DFT results

RuSbP (No. 31); HSE; computed bandgap 0.68 eV